Relaxed structures from a DFT study of Se on Si's site at the 30° Shockley partial in Si (Fd-3m)

They can include metastable forms and reference structures, such as a clean host or a free molecule. Learned potentials proposed many of the starting structures, and made any amorphous part.

The defect in the dipole's cell (SeSi575), relaxed in r2SCAN:
576
Lattice="20.5541 -18.8822 0.9265 19.5229 18.8822 -0.7957 0 0 15.3992" pbc="T T T"
Si 11.992 9.035 -0.32
Si 27.573 9.81 -0.252
Si 16.497 5.892 -0.152
Si 25.385 6.667 -0.168
Si 25.364 9.016 -0.18
Si 14.231 9.816 -0.207
Si 14.257 12.185 -0.187
Si 16.548 3.535 -0.084
Si 23.227 3.528 -0.064
Si 23.173 5.881 -0.119
Si 18.723 6.669 -0.122
Si 18.705 9.026 -0.14
Si 20.929 9.807 -0.134
Si 20.939 12.163 -0.108
Si 23.159 12.948 -0.132
Si 16.5 12.956 -0.12
Si 23.196 15.305 -0.068
Si 21.019 2.74 -0.042
Si 16.558 15.316 -0.046
Si 18.802 16.107 -0.021
Si 12.379 -0.412 0.14
Si 18.917 -0.398 0.086
Si 14.549 0.389 0.069
Si 21.124 0.386 0.071
Si 12.422 -2.781 0.265
Si 25.758 -2.743 0.251
Si 28.091 -6.654 0.399
Si 10.289 -6.04 0.436
Si 10.285 -3.731 0.436
Si 30.327 -3.441 0.429
Si 30.329 -5.835 0.5
Si 8.051 -6.737 0.561
Si 5.879 -2.772 0.67
Si 32.606 -2.737 0.801
Si 5.959 -0.391 0.843
Si 3.797 0.41 0.932
Si 39.542 -0.406 1.066
Si 37.343 0.397 1.125
Si 32.993 -0.402 1.151
Si 4.067 2.765 1.158
Si 6.335 3.531 1.239
Si 6.378 5.897 1.316
Si 33.144 3.591 1.413
Si 33.126 5.939 1.473
Si 8.627 6.651 1.516
Si 30.907 2.945 1.607
Si 28.714 6.684 1.641
Si 28.695 9.032 1.646
Si 10.874 9.848 1.577
Si 9.188 -0.626 1.715
Si 10.95 2.695 1.679
Si 13.135 5.883 1.679
Si 26.507 5.891 1.747
Si 15.355 9.035 1.733
Si 13.173 3.519 1.761
Si 26.551 3.539 1.801
Si 19.841 5.881 1.811
Si 15.365 6.673 1.757
Si 22.058 6.664 1.803
Si 22.037 9.017 1.788
Si 17.589 9.811 1.781
Si 24.254 9.797 1.753
Si 24.255 12.147 1.775
Si 17.607 12.17 1.807
Si 19.837 12.953 1.825
Si 28.808 -0.385 1.931
Si 17.678 2.745 1.863
Si 24.352 2.741 1.861
Si 19.895 3.527 1.87
Si 19.889 15.31 1.895
Si 22.116 16.106 1.879
Si 15.596 -0.401 2.041
Si 22.282 -0.401 1.988
Si 11.247 0.368 2.036
Si 17.8 0.391 2.005
Si 24.494 0.389 1.963
Se 30.978 0.599 2.018
Si 17.96 -16.116 2.094
Si 20.189 -15.32 2.075
Si 20.239 -12.962 2.148
Si 20.176 -3.537 2.113
Si 15.724 -2.756 2.128
Si 22.394 -2.754 2.12
Si 15.821 -12.168 2.2
Si 22.47 -12.176 2.165
Si 15.818 -9.817 2.227
Si 22.489 -9.815 2.195
Si 18.035 -9.031 2.19
Si 24.723 -9.033 2.242
Si 18.013 -6.677 2.178
Si 24.715 -6.668 2.221
Si 13.57 -5.911 2.242
Si 20.231 -5.892 2.169
Si 13.526 -3.557 2.192
Si 26.909 -3.506 2.218
Si 26.951 -5.877 2.299
Si 9.171 -2.886 2.326
Si 29.158 -2.705 2.306
Si 29.2 -9.847 2.401
Si 11.388 -9.073 2.35
Si 11.375 -6.734 2.371
Si 31.447 -6.65 2.466
Si 6.943 -5.957 2.499
Si 6.963 -3.619 2.544
Si 33.695 -5.894 2.653
Si 33.737 -3.526 2.74
Si 7.259 0.366 2.694
Si 36.008 -2.769 2.813
Si 2.731 -0.407 2.848
Si 0.545 0.4 2.895
Si 36.239 -0.41 3.04
Si 34.055 0.407 3.129
Si 7.479 2.707 3.147
Si 34.181 2.775 3.321
Si 32.03 6.697 3.429
Si 9.748 3.435 3.534
Si 9.753 5.828 3.475
Si 11.992 9.036 3.53
Si 29.833 3.592 3.61
Si 29.815 5.935 3.562
Si 11.987 6.654 3.576
Si 14.229 9.823 3.645
Si 27.581 9.81 3.584
Si 14.317 2.737 3.727
Si 27.653 2.762 3.729
Si 16.493 5.886 3.698
Si 23.181 5.881 3.725
Si 18.72 6.667 3.727
Si 25.392 6.67 3.678
Si 18.705 9.024 3.708
Si 25.369 9.021 3.666
Si 20.93 9.807 3.715
Si 14.25 12.194 3.668
Si 20.946 12.165 3.739
Si 16.495 12.957 3.733
Si 23.168 12.95 3.715
Si 21.026 2.741 3.803
Si 16.542 3.528 3.767
Si 23.234 3.527 3.781
Si 16.549 15.316 3.811
Si 23.217 15.308 3.776
Si 18.791 16.107 3.831
Si 18.953 -0.397 3.919
Si 25.589 -0.398 3.919
Si 14.439 0.386 3.948
Si 21.157 0.387 3.901
Si 27.788 0.411 3.895
Si 21.28 -16.115 3.99
Si 16.875 -15.318 4.043
Si 23.521 -15.32 4.016
Si 19.054 -2.752 4.027
Si 12.227 -0.429 4.045
Si 16.912 -12.962 4.112
Si 23.577 -12.961 4.092
Si 19.134 -12.175 4.082
Si 19.143 -9.818 4.112
Si 21.368 -9.033 4.116
Si 21.35 -6.676 4.101
Si 16.9 -5.897 4.104
Si 23.577 -5.895 4.131
Si 16.846 -3.543 4.052
Si 23.527 -3.538 4.065
Si 12.416 -2.776 4.122
Si 25.75 -2.746 4.112
Si 25.819 -12.185 4.158
Si 12.506 -9.85 4.244
Si 25.844 -9.818 4.181
Si 14.71 -9.04 4.164
Si 14.691 -6.689 4.155
Si 28.083 -9.035 4.297
Si 28.09 -6.654 4.254
Si 10.245 -5.918 4.291
Si 10.226 -3.557 4.298
Si 30.341 -3.437 4.314
Si 8.046 -6.727 4.405
Si 30.325 -5.829 4.353
Si 5.92 -2.792 4.511
Si 6.136 -0.43 4.632
Si 32.616 -2.707 4.658
Si 3.93 0.392 4.738
Si 39.51 -0.407 4.928
Si 32.859 -0.366 5.016
Si 37.323 0.395 4.993
Si 4.086 2.756 4.997
Si 6.348 3.521 5.073
Si 6.386 5.89 5.157
Si 33.108 3.597 5.282
Si 33.134 5.934 5.333
Si 8.632 6.65 5.361
Si 10.875 9.85 5.427
Si 10.923 2.681 5.543
Si 30.935 2.783 5.514
Si 13.126 5.872 5.531
Si 28.701 6.707 5.499
Si 28.69 9.046 5.494
Si 13.158 3.503 5.614
Si 26.501 5.893 5.599
Si 15.36 6.665 5.606
Si 22.061 6.663 5.648
Si 15.354 9.03 5.579
Si 22.037 9.015 5.635
Si 17.589 9.807 5.629
Si 24.253 9.795 5.6
Si 24.251 12.144 5.628
Si 17.683 2.746 5.708
Si 24.345 2.743 5.715
Si 19.899 3.527 5.716
Si 26.543 3.541 5.658
Si 19.844 5.882 5.657
Si 17.611 12.167 5.653
Si 19.841 12.953 5.671
Si 19.897 15.31 5.737
Si 22.125 16.108 5.719
Si 15.631 -0.401 5.846
Si 22.256 -0.403 5.847
Si 28.949 -0.349 5.833
Si 17.826 0.393 5.824
Si 24.456 0.39 5.829
Si 17.956 -16.119 5.949
Si 20.183 -15.32 5.928
Si 20.235 -12.963 5.999
Si 22.464 -12.175 6.017
Si 22.484 -9.816 6.045
Si 18.036 -9.029 6.042
Si 18.012 -6.676 6.032
Si 20.229 -5.893 6.02
Si 13.533 -3.559 6.039
Si 20.174 -3.538 5.964
Si 15.73 -2.756 5.968
Si 22.39 -2.755 5.971
Si 11.091 0.349 5.985
Si 15.82 -12.164 6.054
Si 15.82 -9.814 6.08
Si 24.717 -9.036 6.094
Si 24.709 -6.675 6.072
Si 13.575 -5.912 6.083
Si 26.94 -5.883 6.15
Si 26.907 -3.519 6.071
Si 29.202 -9.848 6.249
Si 11.388 -9.075 6.172
Si 11.379 -6.737 6.17
Si 29.127 -2.688 6.16
Si 31.056 0.558 6.168
Si 31.446 -6.647 6.316
Si 9.145 -2.875 6.303
Si 6.937 -5.961 6.353
Si 6.945 -3.624 6.422
Si 33.691 -5.879 6.512
Si 33.729 -3.507 6.59
Si 2.78 -0.404 6.647
Si 7.096 0.394 6.646
Si 36.003 -2.758 6.668
Si 0.587 0.398 6.708
Si 36.226 -0.401 6.913
Si 9.145 -0.623 6.958
Si 34.02 0.382 6.973
Si 7.451 2.725 7.017
Si 34.171 2.75 7.16
Si 9.746 5.833 7.328
Si 32.02 6.718 7.275
Si 9.734 3.444 7.39
Si 29.817 3.623 7.412
Si 29.802 5.958 7.417
Si 11.984 6.654 7.426
Si 11.992 9.035 7.377
Si 27.569 9.815 7.43
Si 16.499 5.891 7.546
Si 25.383 6.669 7.528
Si 25.362 9.017 7.516
Si 14.232 9.817 7.492
Si 14.258 12.186 7.508
Si 14.331 2.737 7.573
Si 27.652 2.764 7.583
Si 16.55 3.534 7.613
Si 23.225 3.528 7.632
Si 23.173 5.881 7.576
Si 18.725 6.668 7.575
Si 18.707 9.025 7.558
Si 20.931 9.806 7.564
Si 20.94 12.163 7.59
Si 23.16 12.948 7.566
Si 16.502 12.955 7.578
Si 16.563 15.314 7.647
Si 23.197 15.304 7.63
Si 27.75 0.407 7.695
Si 21.017 2.74 7.654
Si 18.807 16.106 7.677
Si 21.291 -16.116 7.832
Si 12.38 -0.412 7.839
Si 18.918 -0.398 7.778
Si 25.567 -0.398 7.771
Si 14.552 0.389 7.766
Si 21.124 0.386 7.758
Si 16.863 -15.328 7.897
Si 23.531 -15.324 7.856
Si 23.581 -12.965 7.935
Si 19.13 -12.178 7.933
Si 16.84 -3.538 7.903
Si 23.523 -3.541 7.916
Si 19.048 -2.751 7.878
Si 16.91 -12.97 7.961
Si 25.824 -12.193 8.002
Si 19.143 -9.821 7.962
Si 25.844 -9.824 8.028
Si 14.706 -9.033 8.014
Si 21.367 -9.035 7.967
Si 14.683 -6.684 8.007
Si 21.349 -6.679 7.952
Si 16.893 -5.892 7.955
Si 23.574 -5.898 7.981
Si 12.423 -2.78 7.964
Si 25.743 -2.748 7.958
Si 12.493 -9.82 8.096
Si 28.082 -9.04 8.146
Si 28.086 -6.66 8.102
Si 10.289 -6.039 8.133
Si 10.285 -3.73 8.133
Si 30.323 -3.443 8.145
Si 30.319 -5.832 8.202
Si 8.05 -6.733 8.25
Si 5.88 -2.774 8.367
Si 32.581 -2.685 8.5
Si 5.956 -0.392 8.542
Si 3.793 0.41 8.632
Si 39.575 -0.41 8.765
Si 37.392 0.394 8.813
Si 32.783 -0.328 8.865
Si 4.067 2.764 8.857
Si 6.335 3.531 8.939
Si 6.378 5.896 9.016
Si 33.114 3.592 9.113
Si 33.132 5.933 9.17
Si 8.627 6.65 9.215
Si 30.895 2.884 9.338
Si 28.683 6.748 9.335
Si 28.68 9.076 9.345
Si 10.876 9.845 9.275
Si 9.187 -0.626 9.414
Si 10.951 2.695 9.378
Si 13.136 5.882 9.377
Si 26.496 5.901 9.449
Si 15.357 9.034 9.43
Si 13.174 3.518 9.46
Si 26.535 3.548 9.501
Si 19.841 5.882 9.51
Si 15.367 6.671 9.455
Si 22.059 6.664 9.501
Si 22.037 9.017 9.486
Si 17.59 9.81 9.48
Si 24.254 9.799 9.45
Si 24.255 12.147 9.473
Si 17.61 12.169 9.505
Si 19.84 12.952 9.525
Si 17.678 2.745 9.562
Si 24.338 2.748 9.565
Si 19.895 3.527 9.569
Si 19.893 15.309 9.594
Si 22.119 16.105 9.58
Si 15.599 -0.399 9.74
Si 22.246 -0.402 9.694
Si 28.816 -0.379 9.654
Si 11.247 0.368 9.735
Si 17.805 0.392 9.702
Si 24.438 0.393 9.671
Si 17.974 -16.12 9.789
Si 20.196 -15.32 9.773
Si 20.242 -12.963 9.846
Si 20.173 -3.538 9.814
Si 15.726 -2.754 9.827
Si 22.388 -2.755 9.821
Si 15.818 -12.163 9.898
Si 22.471 -12.179 9.864
Si 15.82 -9.814 9.926
Si 22.485 -9.82 9.894
Si 18.035 -9.029 9.89
Si 24.718 -9.04 9.942
Si 18.013 -6.676 9.878
Si 24.706 -6.679 9.921
Si 13.571 -5.906 9.941
Si 20.229 -5.893 9.869
Si 13.528 -3.553 9.89
Si 26.896 -3.527 9.92
Si 30.877 0.622 9.929
Si 11.386 -9.063 10.049
Si 26.936 -5.889 9.999
Si 9.171 -2.886 10.025
Si 29.119 -2.703 9.999
Si 29.201 -9.849 10.099
Si 11.376 -6.726 10.07
Si 31.451 -6.654 10.156
Si 6.944 -5.96 10.197
Si 6.963 -3.621 10.242
Si 33.697 -5.887 10.344
Si 33.74 -3.518 10.402
Si 7.257 0.364 10.394
Si 36.015 -2.769 10.502
Si 2.735 -0.409 10.555
Si 0.551 0.398 10.603
Si 36.289 -0.416 10.713
Si 34.113 0.37 10.747
Si 7.478 2.706 10.848
Si 34.2 2.748 10.986
Si 32.028 6.713 11.115
Si 9.748 3.434 11.234
Si 29.794 3.718 11.24
Si 9.753 5.827 11.175
Si 29.787 6.026 11.249
Si 11.993 9.034 11.228
Si 11.988 6.652 11.275
Si 14.23 9.821 11.341
Si 27.575 9.823 11.294
Si 14.318 2.738 11.427
Si 27.655 2.77 11.419
Si 16.494 5.887 11.398
Si 23.176 5.885 11.429
Si 18.721 6.667 11.427
Si 25.385 6.678 11.378
Si 18.706 9.024 11.409
Si 25.365 9.028 11.369
Si 20.931 9.807 11.415
Si 14.253 12.192 11.357
Si 20.946 12.164 11.44
Si 23.17 12.949 11.416
Si 16.498 12.956 11.431
Si 21.019 2.743 11.506
Si 16.543 3.528 11.467
Si 23.225 3.532 11.483
Si 16.554 15.314 11.499
Si 23.218 15.307 11.478
Si 18.794 16.106 11.53
Si 18.946 -0.396 11.626
Si 25.522 -0.397 11.623
Si 14.441 0.387 11.648
Si 21.145 0.39 11.613
Si 27.696 0.403 11.554
Si 21.285 -16.115 11.689
Si 16.881 -15.319 11.733
Si 23.524 -15.32 11.717
Si 19.053 -2.75 11.728
Si 12.229 -0.428 11.745
Si 16.917 -12.962 11.803
Si 23.578 -12.961 11.792
Si 19.136 -12.174 11.779
Si 19.144 -9.817 11.811
Si 21.368 -9.034 11.816
Si 21.348 -6.678 11.802
Si 16.901 -5.893 11.804
Si 23.573 -5.898 11.83
Si 16.846 -3.541 11.752
Si 23.52 -3.542 11.767
Si 12.416 -2.775 11.821
Si 25.74 -2.745 11.806
Si 25.82 -12.186 11.858
Si 12.509 -9.838 11.941
Si 25.844 -9.819 11.88
Si 14.713 -9.031 11.861
Si 14.692 -6.682 11.854
Si 28.091 -6.658 11.948
Si 28.084 -9.038 11.996
Si 10.245 -5.915 11.992
Si 30.33 -5.838 12.044
Si 10.226 -3.554 11.998
Si 30.343 -3.45 11.979
Si 8.043 -6.717 12.112
Si 5.922 -2.796 12.212
Si 32.63 -2.731 12.332
Si 6.137 -0.433 12.335
Si 3.931 0.39 12.444
Si 30.928 0.617 12.39
Si 39.51 -0.409 12.64
Si 32.989 -0.399 12.651
Si 37.322 0.395 12.686
Si 4.086 2.755 12.699
Si 6.348 3.521 12.774
Si 33.138 3.614 12.93
Si 6.386 5.89 12.857
Si 33.141 5.949 13.014
Si 30.94 2.862 13.061
Si 8.632 6.649 13.061
Si 10.875 9.845 13.126
Si 10.923 2.681 13.243
Si 13.126 5.872 13.231
Si 28.692 6.725 13.208
Si 28.686 9.06 13.208
Si 13.158 3.504 13.315
Si 26.536 3.549 13.337
Si 26.496 5.901 13.299
Si 15.36 6.666 13.306
Si 15.353 9.031 13.279
Si 22.036 9.016 13.338
Si 17.588 9.808 13.329
Si 24.252 9.797 13.305
Si 24.25 12.145 13.331
Si 28.998 -0.354 13.397
Si 17.681 2.746 13.411
Si 24.34 2.747 13.415
Si 19.897 3.529 13.42
Si 19.843 5.883 13.36
Si 22.059 6.664 13.353
Si 17.61 12.168 13.353
Si 19.841 12.953 13.372
Si 19.895 15.311 13.438
Si 22.124 16.107 13.421
Si 15.629 -0.401 13.549
Si 17.823 0.394 13.531
Si 24.442 0.393 13.542
Si 17.962 -16.118 13.639
Si 20.188 -15.318 13.627
Si 22.246 -0.402 13.563
Si 20.237 -12.961 13.698
Si 15.828 -12.156 13.743
Si 22.467 -12.173 13.716
Si 22.487 -9.813 13.744
Si 18.039 -9.026 13.741
Si 18.013 -6.674 13.732
Si 20.23 -5.891 13.721
Si 13.533 -3.558 13.74
Si 20.173 -3.537 13.666
Si 15.729 -2.755 13.669
Si 22.389 -2.754 13.673
Si 11.093 0.348 13.685
Si 15.823 -9.808 13.776
Si 24.721 -9.032 13.793
Si 24.714 -6.669 13.77
Si 13.575 -5.911 13.784
Si 26.949 -5.877 13.844
Si 26.916 -3.51 13.762
Si 29.152 -2.686 13.825
Si 29.202 -9.85 13.948
Si 11.388 -9.071 13.871
Si 11.379 -6.734 13.871
Si 31.447 -6.653 14.009
Si 9.146 -2.876 14.005
Si 6.937 -5.961 14.062
Si 6.946 -3.624 14.127
Si 33.694 -5.898 14.206
Si 33.74 -3.529 14.27
Si 7.099 0.394 14.346
Si 36.005 -2.77 14.361
Si 2.777 -0.405 14.354
Si 0.58 0.398 14.417
Si 36.202 -0.409 14.602
Si 34.01 0.431 14.616
Si 9.147 -0.623 14.659
Si 7.451 2.725 14.718
Si 34.178 2.786 14.831
Si 29.836 3.56 15.039
Si 9.746 5.833 15.029
Si 32.031 6.713 14.964
Si 9.734 3.444 15.09
Si 29.827 5.919 15.091
Si 11.984 6.654 15.127
Si 27.844 0.428 15.321
Si 14.329 2.737 15.274
Si 27.651 2.774 15.26
Si 25.631 -0.394 15.445
Si 21.289 -16.116 15.534
Si 16.878 -15.316 15.587
Si 23.53 -15.323 15.558
Si 23.582 -12.963 15.636
Si 19.134 -12.173 15.632
Si 16.839 -3.539 15.604
Si 23.531 -3.534 15.614
Si 19.047 -2.751 15.579
Si 16.912 -12.959 15.656
Si 25.824 -12.191 15.702
Si 19.146 -9.816 15.661
Si 25.846 -9.821 15.728
Si 14.707 -9.037 15.712
Si 21.37 -9.031 15.667
Si 14.682 -6.686 15.707
Si 21.355 -6.674 15.651
Si 16.892 -5.893 15.655
Si 23.582 -5.892 15.679
Si 12.494 -9.822 15.793
Si 28.085 -9.037 15.845
